Simulation summary

Pd2Cu3 (C2/m) by HSE06 => density of states within about 0.4 eV of the Fermi level 0.215 states/eV per atom
VNi (Pnma, orthorhombic), gold-on-nickel substitution (11-fold site), substitution level 1/16 by PBEsol => density of states within about 0.4 eV of the Fermi level 1.047 states/eV per atom
YTi2Co3 (P4/mmm, tetragonal) by PBEsol => density of states within about 0.4 eV of the Fermi level 0.861 states/eV per atom
TaV3Ga2C2 (P3m1, trigonal) by HSE06 => density of states within about 0.4 eV of the Fermi level 0.399 states/eV per atom, shear modulus (Hill average) 131.2 GPa, Young's modulus (Hill average) 322.2 GPa, elastic constant C11 358.1 GPa, elastic constant C12 88.30 GPa, elastic constant C13 139.7 GPa
InAl5N5As (P3m1, trigonal) by PBEsol => density of states within about 0.4 eV of the Fermi level 0.121 states/eV per atom
La4Te2SeS (P2/m, monoclinic) by r2SCAN+SOC => density of states within about 0.4 eV of the Fermi level 0.497 states/eV per atom
RhCo4 (P-6m2, hexagonal) by PBEsol => density of states within about 0.4 eV of the Fermi level 1.114 states/eV per atom, spin polarisation near the Fermi level -27.55 %, largest spin moment on one atom 1.846 μB
TiNb7Al4C4 (P3m1, trigonal) by HSE06 => density of states within about 0.4 eV of the Fermi level 0.305 states/eV per atom, shear modulus (Hill average) 123.5 GPa, Young's modulus (Hill average) 300.9 GPa, elastic constant C11 325.0 GPa, elastic constant C12 88.07 GPa, elastic constant C13 115.9 GPa
Mg7Sc (Fm-3m, cubic), neutral vacant scandium site, 64-atom simulation cell by LAK => density of states within about 0.4 eV of the Fermi level 0.621 states/eV per atom
ZrTiPd2Cu2In2 (P-4m2), Pb substituting for In (14-fold site), 1 in 8 by r2SCAN+rVV10 => density of states within about 0.4 eV of the Fermi level 0.389 states/eV per atom
NbRh (P4/mmm, tetragonal), bismuth-on-niobium substitution, substitution level 1/16 by PBEsol => density of states within about 0.4 eV of the Fermi level 0.793 states/eV per atom
YRu4Sn6 (I-42m, tetragonal), bismuth-on-tin substitution (site 1 of 2), substitution level 1/18 by LDA => density of states within about 0.4 eV of the Fermi level 0.524 states/eV per atom